Calculated properties

- Mo diffusion along the (11-21)[1-100] symmetric tilt grain boundary in hcp Ru: PBEsol (remark: the same calculation in r2SCAN missed its lab check) E$_{m}$(Mo_Ru–V_Ru) along [1$\bar{1}$00] 1.53 eV, E$_{m}$(Mo_Ru–V_Ru) along [11$\bar{2}$$\bar{6}$] 1.53 eV